First-principles data

[r2SCAN+rVV10] In(110) grown on CaMg2Bi2(0001) (remark: this method failed a lab check: work of separation): work of separation = 0.73 J/m²
[r2SCAN+rVV10] P-6m2 WN(0001) on Pnma BaBr2(001) (remark: this method failed a lab check: work of separation): work of separation = 0.78 J/m²